Simulation summary

At the r2SCAN level, 3C-OsBaO3 shows a maximum atomic magnetic moment μ_max of 0.85 μ_B, a magnetic polarization J of 0.00 T, an abs(P(EF)) of 0.00 % and an energy by which FM order is favored over the best competing order of -7 meV per magnetic atom.
At the r2SCAN level, HfIn2GeTe6 (P21/m, #11) shows a mass density of 6.37 g/cm³, a decomposition energy (negative if stable) of 48 meV atom⁻¹, an energy of cohesion of 3.36 eV atom⁻¹ and a Fermi-level density of states of 0.15 per eV per atom.
According to r2SCAN, a (211)-oriented AuCa4LiSi2 surface (I4/mcm, #140) has an electron work function of 2.6 eV.
According to diffusion Monte Carlo on cohesion (with LDA's fixed nodes), Cs8TeSe3 (I4/mmm, #139) has an E_coh (DMC) of 2.67 eV atom⁻¹.
At the PBEsol level, V2Ti4LaSr4NaN12 (P4mm, #99) shows a mass density of 4.90 g/cm³, a decomposition energy (negative if stable) of 76 meV atom⁻¹ and a Fermi-level density of states of 0.24 per eV per atom.
At the r2SCAN level, NbZnF6 (P63/mmc, #194) shows a magnetic moment of 0.0 μB per atom.
At the r2SCAN level, a (001)-oriented Sn4CrTi surface (F222, #22) shows a surface energy σ of 0.7 J/m2.
At the r2SCAN level, the (10-1) surface of Nb2VMn6 (Cm) shows a surface energy σ of 2.1 J/m2.
At the r2SCAN level, Pb2Pd3As (Cmc21, #36) shows a bulk modulus K of 98 GPa.
At the QSGW level, ZnHgAs4 (C2, #5) shows a lowest direct quasiparticle bandgap at the QSGW level of 1.58 eV.
At the r2SCAN level, Ag4CaO3 (R-3m, #166) shows a mass density of 7.54 g/cm³, a decomposition energy (negative if stable) of 95 meV atom⁻¹, an energy of cohesion of 3.60 eV atom⁻¹ and a Fermi-level density of states of 0.31 per eV per atom.
At the r2SCAN level, CrMoSi4 (Cmmm, #65) shows a bulk modulus K of 213 GPa.
At the r2SCAN+U+rVV10 level, Ta2FeZn2O8 (C2/c, #15) shows a bulk modulus K of 153 GPa.
According to r2SCAN, NbYTlO2 (P-3m1, #164) (remark: the magnetic order is undecided) has a magnetic moment of 0.1 μB per atom.
At the rev-vdW-DF2 level, Ti2ZrS6 (P-31m, #162) shows a mean atomic volume of 20 Å³ per atom.
At the HSE06+D3 level, VGa2CoTe6 (P3m1, #156) shows a theoretical Eg of 0.0 eV.